{"formula": "(10-10) surface of α-quartz SiO₂ bearing 7.6 vicinal silanols per nm²", "case": "band of the Si-O stretch of OH bonded to Si (mixed with the motion of the slab's own bonds; the 3rd highest in wavenumber of 3 such; one mode per cell) at the reacting site after the step O-H* + HfCl4 → O-HfCl3* + HCl, slab model with a cell area of 1.3 nm²", "xc": "r2SCAN+rVV10", "remark": "not checked against measurements; the product may have lower forms", "infrared band strength per cell for out-of-plane polarisation [km/mol]": 3.9}
{"formula": "hydroxylated α-Al₂O₃(0001) surface with 15.3 bridging OH groups per nm²", "case": "band of the scissor of CH2 bonded to C and Zn (one mode per cell) at the reacting site after the step O-SiMe3* + ZnEt2 → O-ZnEt* + SiMe3Et (earlier: SiMe3(NMe2) binds at O-H and loses NMe2 as HNMe2), slab model with a cell area of 1.4 nm²", "xc": "DFT-PBEsol", "remark": "not checked against measurements; another conformer than in r2SCAN+rVV10; the product may have lower forms", "infrared band strength per cell for out-of-plane polarisation [km/mol]": 2.4}
{"formula": "amorphous InGaZnO₄ surface with 6.9 OH groups per nm²", "case": "band of the O-H stretch of hydrogen-bonded OH bonded to Ga and In (one mode per cell) at the reacting site after the step O-H* + O-SiH2(NEt2)* → (O)2SiH2* + HNEt2 (earlier: SiH2(NEt2)2 binds at O-H and loses NEt2 as HNEt2), slab model with a cell area of 1.2 nm²", "xc": "DFT-PBEsol", "remark": "not checked against measurements; one small patch, and a learned potential made the glass; the product may have lower forms", "infrared band strength per cell for out-of-plane polarisation [km/mol]": 12}
{"formula": "bare Si(111)-2×2 with adatoms", "case": "band of the antisymmetric Ge-H stretch of GeH3 bonded to Si (4 modes per cell) at the reacting site after the step Ge2H6(g) → GeH3* + GeH3* (at an adatom and the nearest rest atom (bare Si and bare Si)), slab model with a cell area of 1.5 nm²", "xc": "DFT-PBEsol", "remark": "not checked against measurements; the product may have lower forms; rough, from few k-points", "IR band intensity per simulation cell (sum over both field directions parallel to the surface) [km/mol]": 610}
{"formula": "β-Si3N4(0001) with 6.0 NH2 and 6.0 NH per nm²", "case": "band of the Si-N stretch of NH2 bonded to Si (3 modes per cell) at the reacting site before the step N-H* + Si(nPr)Cl3 → N-Si(nPr)Cl2* + HCl, 1.5 nm² cell", "xc": "r2SCAN+rVV10", "remark": "not checked against measurements", "infrared band strength per cell for out-of-plane polarisation [km/mol]": 65}
{"formula": "monoclinic HfO₂(001) after amination, bearing bridging NH₂ at 3.8 nm⁻² and bridging OH at 3.8 nm⁻²", "case": "band of the scissor of NH2 bonded to two Hf (3 modes per cell) at the reacting site before the step N-H* + HfCl4 → N-HfCl3* + HCl, slab model with a cell area of 1.1 nm²", "xc": "rev-vdW-DF2", "remark": "not checked against measurements", "infrared band strength per cell for out-of-plane polarisation [km/mol]": 62}
{"formula": "pristine Mo(110)", "case": "band of the antisymmetric stretch of H bonded to Mo and Si (mixed with the symmetric stretch of H bonded to Mo and Si; the higher in wavenumber of 2 such; one mode per cell) at the reacting site before the step SiH2Cl* → SiH2* + Cl* (earlier: SiH2Cl2 dissociates at its bond to Cl), slab model with a cell area of 1.1 nm²", "xc": "rev-vdW-DF2", "remark": "not checked against measurements", "infrared band strength per cell for out-of-plane polarisation [km/mol]": 4.0}
{"formula": "diamond(111), with one H on each top C atom", "case": "band of the bend of CH bonded to three C (mixed with the umbrella of CH3 bonded to Si; 7 modes per cell) at the reacting site after the step C-H* + SiMe3(NMe2) → C-SiMe3* + HNMe2, 0.9 nm² cell", "xc": "rev-vdW-DF2", "remark": "not checked against measurements; the product may have lower forms", "infrared band strength per cell for out-of-plane polarisation [km/mol]": 10}
{"formula": "bare Ru(0001)", "case": "band of the rock of CH3 bonded to N (the 2nd highest in wavenumber of 3 such; one mode per cell) at the reacting site before the step SiMe3* → SiMe2* + Me* (earlier: SiMe3(NMe2) dissociates at its bond to NMe2), 1.0 nm² cell", "xc": "r2SCAN+rVV10", "remark": "not checked against measurements", "infrared band strength per cell for out-of-plane polarisation [km/mol]": 0.0}
{"formula": "bare Ge(001)-2×1", "case": "band of the scissor of BH2 bonded to two Ge (one mode per cell) at the reacting site after the step BH3(g) → BH2* + H* (at the two atoms of one dimer (bare Ge and bare Ge)), slab model with a cell area of 2.6 nm²", "xc": "DFT-PBEsol", "remark": "not checked against measurements; other bonds also changed, which the equation doesn't show; the product may have lower forms", "infrared band strength per cell for out-of-plane polarisation [km/mol]": 5.7}
{"formula": "pristine Rh(111)", "case": "band of the in-plane vibration of H bonded to three Rh (the lower in wavenumber of 2 such; one mode per cell) at the reacting site after the step H2O → OH* + H* (H2O dissociates at a bond to H), slab model with a cell area of 1.0 nm²", "xc": "r2SCAN+rVV10", "remark": "not checked against measurements; the product may have lower forms", "infrared band strength per cell for out-of-plane polarisation [km/mol]": 0.0}
{"formula": "AlN(10-10), with one NH2 on each top Al and one H on each top N", "case": "band of the symmetric N-H stretch of NH2 bonded to Hf (2 modes per cell) at the reacting site before the step N-H* + N-Hf(NH2)3* → (N)2Hf(NH2)2* + NH3 (earlier: HfCl4 binds at N-H and loses Cl as HCl, then NH3 replaces the grafted group's Cl with NH2, releasing HCl (three times)), 0.9 nm² cell", "xc": "DFT-PBEsol", "remark": "not checked against measurements; another conformer than in r2SCAN+rVV10; rough, from few k-points", "IR band intensity per simulation cell (sum over both field directions parallel to the surface) [km/mol]": 13}
{"formula": "(-111)-oriented monoclinic ZrO₂ with a bare surface", "case": "band of the rock of CH3 bonded to N (mixed with the antisymmetric N-C stretch of CH3 bonded to N; the 3rd highest in wavenumber of 3 such; one mode per cell) at the reacting site after the step SiMe3(NMe2) → SiMe3* + NMe2*, slab model with a cell area of 1.3 nm²", "xc": "DFT-PBEsol", "remark": "not checked against measurements; the product may have lower forms", "infrared band strength per cell for out-of-plane polarisation [km/mol]": 0.2}
{"formula": "clean GaAs(110) slab", "case": "band of the symmetric Mo-O stretch of O bonded to Ga and Mo (one mode per cell) at the reacting site after the step MoO2Cl2 → MoO2Cl* + Cl*, slab model with a cell area of 1.4 nm²", "xc": "DFT-PBEsol", "remark": "not checked against measurements; the product may have lower forms", "infrared band strength per cell for out-of-plane polarisation [km/mol]": 0.1}
{"formula": "bare Ir(111)", "case": "band of the symmetric C-H stretch of CH3 bonded to Ir (one mode per cell) at the reacting site before the step Me* + H* → CH4 (earlier: CH4 dissociates at a bond to H), 1.0 nm² cell", "xc": "rev-vdW-DF2", "remark": "not checked against measurements", "infrared band strength per cell for out-of-plane polarisation [km/mol]": 3.1}
{"formula": "hydroxylated wurtzite ZnO(0001) surface at a bridging OH coverage of 5.6 nm⁻²", "case": "band of the bend of OH bonded to three Zn (the higher in wavenumber of 2 such; 4 modes per cell) at the reacting site before the step O-H* + HfCl4 → O-HfCl3* + HCl, slab model with a cell area of 1.1 nm²", "xc": "r2SCAN+rVV10", "remark": "not checked against measurements; the slab has an unscreened polarization field", "infrared band strength per cell for out-of-plane polarisation [km/mol]": 3.3}